Simulation summary

formula & symmetry & theory & result \\
\hline
La2LuAl3O9 & Cmmm & PBE & heat of formation -3.23 eV/atom \\
NaIn & Pm-3m & MACE-MPA-0 (machine-learned potential) & heat of formation -0.08 eV/atom \\
AuCrTe2 & P-3m1 & AM05 & DOS within ~0.2 eV of EF 0.358 states/eV per atom; average Fermi velocity 5.304 10⁵ m/s; spin polarization around the Fermi energy 30.49 %; highest spin magnetic moment among all atomic sites 3.405 μB \\
Fe2CoCu & I4/mmm & PBEsol & net magnetic moment μ 1.66 μB per atom \\